## gaseous SiHFBr⁻, singlet, anion of: bromofluorosilyl radical
ωB97X-D3(BJ) results
zero-point vibrational energy: 0.289 eV